Experimentally, undoped GaAs0.25Sb0.75 (alloy, F-43m) has a band gap of 0.68 eV (polycrystal, 300 K, optical). Calculations on Al_Ga (site 2 of 6) in monoclinic Ga4AsSb3 [No. 8] (3.12% Al-doped) with HSE06 hybrid DFT yield a computed widest gap near the Fermi level of 0.713 eV and a computed gap between filled and empty levels of 0.713 eV.
With N12, we obtain for Na_Ca in tetragonal strontium calcium fluoride (Sr3CaF8) [No. 139] (substitution level 1/4) a net spin moment of the cell of 1.001 μB and a largest spin moment on one atom of 0.075 μB.
Calculations on Hf6CN [P-31c] with DFT-LDA (remark: doubtful: it includes the strain energy of another functional's geometry) yield a formation energy of -0.79 eV per atom.
With r2SCAN meta-GGA, we obtain for monoclinic aluminum niobate [No. 15] a hole mass (harmonic mean over directions) of 1.147 m_e, a shear modulus (Hill average) of 91.21 GPa, a Young's modulus (Hill average) of 241.6 GPa, a Poisson's ratio (Hill average) of 0.324, a longitudinal speed of sound in a polycrystal of 8.073 km/s and a transverse speed of sound in a polycrystal of 4.116 km/s.
With r²SCAN+D4, we obtain for In_Al (next to 1 N) in rhombohedral Al8C3N4 [No. 166] (substitution level 1/24) (remark: doubtful: it includes the strain energy of another functional's geometry) a substitution energy of 2.94 eV.
With HSE06 hybrid DFT, we obtain for the (001) surface of anti-B-sesquioxide-type Mg3N2 [C2/m] (10.6 Å film) an electron affinity of 3.61 eV.
Calculations on tetragonal Ru-Co-In-Ga compound RuCo4InGa2 [No. 139] with r2SCAN meta-GGA yield a density of states within about 0.4 eV of the Fermi level of 0.739 states/eV per atom, a spin polarisation near the Fermi level of -18.54 % and a largest spin moment on one atom of 1.396 μB.
With PET-OMAD-S (machine-learned potential), we obtain for orthorhombic Li-Cd-La-Pd compound LiCd2La3Pd3 [No. 38] a volume of 22.6 Å³ per atom.
With HSE06 hybrid DFT, we obtain for a thin film exposing the (100) face of Ba-Mg-Ga compound BaMgGa3 (~14 Å thick, outermost Ga replaced by Sn) a computed band gap of 0.00 eV.
With EAM (force field), we obtain for monoclinic Pd-Au-Cu compound Pd3Au4Cu [No. 12] a volume of 15.5 Å³ per atom.
Calculations on a thin film exposing the (100) face of Ti-Co-Al compound TiCo2Al (around 9 Å in thickness, indices relative to the ordered structure's axes, outermost Al exchanged for Ni) with r2SCAN meta-GGA (remark: doubtful: the cells may be in different spin or electronic states, so their differences needn't come from the stated change) yield a work function of 3.99 eV.
Calculations on monoclinic zirconium digermanide [No. 11] with DFT (PBEsol) yield a density of states within about 0.4 eV of the Fermi level of 0.295 states/eV per atom, a shear modulus (Hill average) of 79.38 GPa, a Young's modulus (Hill average) of 195.2 GPa, a Poisson's ratio (Hill average) of 0.229, a longitudinal speed of sound in a polycrystal of 5.536 km/s and a transverse speed of sound in a polycrystal of 3.281 km/s.
With HSE06 hybrid DFT, we obtain for the (100) orthorhombic nickel selenite surface [No. 62] (11.7 Å thick layer) (remark: not the ground state) a largest spin moment on one atom of 1.775 μB.
Calculations on F_i⁰ in rhombohedral calcium bismuth ruthenium oxide (CaBi2RuO6) [No. 146] (periodic cell with 30 atoms) with r2SCAN meta-GGA yield a largest shift of a host atom of 1.029 Å.
Calculations on the (11-20) surface of Cs2PtF6 [P-3m1] (9.3 Å film) with HSE03 yield an ionization energy of 7.41 eV.
Calculations on N substituting for O (next to 1 P) in H2MnPO5 [C2/c] (1 in 20) with r2SCAN meta-GGA (remark: not the ground state) yield a substitution energy of 4.61 eV.
With DFT (PBEsol), we obtain for v_Mo⁰ (next to 8 Mo) in trigonal Ta-Mo compound TaMo2 [No. 164] (36-atom supercell, Mo-rich conditions) a formation energy of 4.70 eV.
With WC, we obtain for v_Ga⁰ in orthorhombic indium gallium phosphide (In2GaP3) [No. 31] (24-atom supercell, referenced to the pure elements) a formation energy of 3.35 eV.
With optB86b-vdW, we obtain for the (11-20) surface of RbLi2YCl6 [R-3] (13.0 Å film) an ionization energy of 7.31 eV.
Calculations on Sn_As in triclinic Al2Cs2As2O9 [No. 2] (substitution level 1/8) with PBE0-1/3 yield a computed gap between filled and empty levels of 4.629 eV, a net spin moment of the cell of 1 μB and a largest spin moment on one atom of 0.762 μB.
Calculations on the (11-20) surface plane of rhombohedral scandium indium selenide (Sc2InSe) [No. 166] (5.4 Å thick layer) with r2SCAN meta-GGA yield a work function of 3.29 eV.
Calculations on the (100) surface of SrAuP [I41md] (6.4 Å film) with DFT (PBEsol) yield a computed band gap of 0.00 eV.
With SG4, we obtain for Mo6SbAs [Pm-3] a bulk modulus of 247 GPa.
With HISS, we obtain for the (100) surface plane of monoclinic cadmium mercury zinc sulfide (CdHgZnS3) [No. 4] (18.1 Å thick layer) a computed band gap of 2.61 eV.